{"compound": "amorphous-phase InGaZnO₄", "system": "O atom (bonded to 2 In and 1 Ga; 2.21 Å from the defect) at an O vacancy holding two H (charge 0; as two H on metals; the missing O was bonded to 3 In and 1 Zn; nearest metals In at 1.8 Å, Zn at 2.0 Å, In at 2.2 Å, In at 2.6 Å and Ga at 3.5 Å)", "method": "r²SCAN", "remark": "such values missed their lab check; a learned potential made the glass; includes a lasting rearrangement of the glass", "quadrupole coupling C_Q of ¹⁷O [MHz]": 6.54, "field-gradient asymmetry η": 0.07}
{"compound": "zinc-blende AlAs", "system": "Pd interstitial", "method": "HSE06", "remark": "a lower state may be missing; a further charge may be stable; this method missed its lab check", "highest stable charge [e]": 1, "lowest stable charge [e]": 0.00}
{"compound": "wurtzite-phase Zn₀.₆₇Mg₀.₃₃O with an uncompensated oxygen vacancy concentration of 2.08% of O sites", "system": "stress-free, one quasi-random Zn32Mg16O47 cell", "method": "PBEsol", "remark": "not checked against measurements", "longitudinal sound speed along c at open circuit [km/s]": 6.54}
{"compound": "fluorosilicate glass (SiOF) with 7% F (modelled as Si36F8O68)", "system": "reaction Si-F + HCl → Si-Cl + HF of one molecule with one Si-F bond, mean over 3 typical bonds", "method": "r²SCAN+rVV10", "remark": "barely checked against measurements; the glass is a bond-switching model; probably about 0.2 eV too low, to judge by coupled cluster on molecules", "transition-state energy (relative to the free gas and the empty glass) [eV]": 1.55, "activation barrier (from the molecule's lowest state beside the bond) [eV]": 1.92}
{"compound": "one I atom filling a single Rh vacancy 0.2 Å beneath the Al/Rh-terminated (110) facet of RhAl", "system": "I relaxes off the site", "method": "RPBE on rescaled rev-vdW-DF2 geometries", "remark": "the same calculation in rev-vdW-DF2 missed its lab check on pure metals", "substitution energy (I taken from gaseous HI minus ½ H2, Rh returned to solid Rh) [eV]": 0.28, "segregation energy (from the like site 4.3 Å deep, negative if this site is favored) [eV]": -7.03}
{"compound": "Ca and Zr co-doped wurtzite AlN (12.5% and 12.5% of cation sites, respectively)", "system": "stress-free, one quasi-random Al36Ca6Zr6N48 cell, uniform polarization reversal through the layered hexagonal structure", "method": "PBEsol", "remark": "not checked against measurements", "switching barrier [meV per formula unit]": 130.5, "energy of the reversed state relative to the start, with the dopants left in place [meV per formula unit]": -9.1, "spontaneous polarization (half the charge switched along c) [μC/cm²]": 113.9}
{"compound": "Rh", "space_group": "No. 225", "system": "freestanding (110) thin film (t = 0.67 nm), 5 atomic layers, with 9.8 N atoms/nm² adsorbed in an ordered layer on the top face, 300 K, current along [001]", "method": "RPBE on rescaled r²SCAN geometries", "remark": "not checked against measurements; functionals differ widely on its moments", "ballistic conductance per width (Fermi level shifted by -0.2 eV) [G₀/nm]": 8.42, "ballistic conductance per width (Fermi level shifted by -0.1 eV) [G₀/nm]": 9.99, "ballistic conductance per width (Fermi level shifted by +0.1 eV) [G₀/nm]": 11.0, "ballistic conductance per width (Fermi level shifted by +0.2 eV) [G₀/nm]": 9.58}
{"compound": "TiBr adsorbed on Si-terminated C49-TiSi2(021) (axes a < c < b)", "method": "RPBE//rev-vdW-DF2", "remark": "the same calculation in rev-vdW-DF2 missed its lab check", "formation energy (against Ti(s), HBr(g) and H2(g)) [eV]": -2.45}
{"compound": "amorphous In-Ga-Zn-O (In:Ga:Zn = 1:1:2)", "system": "Ga atom (bonded to 4 O; 2.47 Å from the defect) at interstitial H (charge +1; as a hydroxyl; nearest metals Zn at 2.2 Å, Zn at 2.4 Å, Zn at 2.5 Å, Ga at 2.5 Å and In at 2.7 Å)", "method": "r²SCAN", "remark": "such values missed their lab check; a learned potential made the glass; the sign means little, as η is near 1", "quadrupole coupling C_Q of ⁷¹Ga [MHz]": -4.6, "field-gradient asymmetry η": 0.98}
{"compound": "an isolated pair of neutral Cr and Ag atoms", "system": "lowest electronic state found, relative to the separate atoms", "method": "scalar-relativistic MP2", "remark": "not checked against measurements", "interaction energy (0.3 Å apart) [eV]": 7398.9, "interaction energy (0.35 Å apart) [eV]": 4972.2, "interaction energy (0.4 Å apart) [eV]": 3469.5, "interaction energy (0.45 Å apart) [eV]": 2493.6, "interaction energy (0.5 Å apart) [eV]": 1842.5, "interaction energy (0.6 Å apart) [eV]": 1018.1}
{"compound": "gas-phase ion-pair formation e⁻ + pyrimidine → C4H3N2⁺ (SMILES [c]1cncnc1) + H⁻ + e⁻", "method": "ωB97M-V//ωB97X-D3(BJ)", "remark": "not checked against measurements", "thermochemical threshold energy at 0 K [eV]": 13.04}
{"compound": "densified form of amorphous SiO₂", "system": "one CO molecule, at one cell's bottleneck, in a ring of 8 Si and 8 O atoms, centred 1.67 Å from the nearest atom of the undisturbed glass, closest contact C to O 2.42 Å, at the transition state", "method": "r²SCAN+rVV10", "remark": "the glass is a bond-switching model", "Bader charge of the molecule [e]": -0.05, "bond length in the molecule [Å]": 1.143, "largest displacement of an atom of the glass [Å]": 1.00, "strain energy of the glass [eV]": 0.75, "strain energy that stays once the gas is removed [eV]": 0.08}
{"compound": "antipolar orthorhombic (Pbca) HfO₂ doped with 18.8 cat.% La, charge-compensated by oxygen vacancies on 4.69% of the O sites", "system": "stress-free, one quasi-random Hf26La6O61 cell", "method": "r²SCAN+rVV10", "remark": "the antipolar phase is strongly distorted", "volume per cation site [Å³]": 34.95}
{"compound": "Mg and V co-doped wurtzite AlN (33.3% and 16.7% of cation sites, respectively)", "system": "stress-free, one quasi-random Al24Mg16V8N48 cell, single domain", "method": "LDA", "remark": "not checked against measurements; the gap is narrow, which makes responses unsure; functionals disagree widely", "piezoelectric constant e33 [C/m²]": 2.78}
{"compound": "gaseous TiF4⁺", "system": "doublet, cation of: titanium tetrafluoride", "method": "ωB97X-D3(BJ)", "shortest Ti-F distance (center to ligand) [Å]": 1.698, "longest Ti-F distance (center to ligand) [Å]": 2.210, "smallest F-Ti-F angle [degrees]": 94, "largest F-Ti-F angle [degrees]": 115}
{"compound": "otherwise H-covered Ge(110)", "system": "reaction CH3* + H* → CH4(g) (recombinative desorption) at two bonded surface atoms (Ge-CH3 and Ge-H), 1.36 nm² cell", "method": "HSE06-D3(BJ)//r²SCAN+rVV10 with a CCSD(T) cluster correction", "remark": "r2SCAN+rVV10 missed its lab check on barriers; a higher saddle may lie on the way; the surface rearranged as it relaxed", "activation barrier [eV]": 2.81, "reverse barrier (from the adsorbed products) [eV]": 1.92}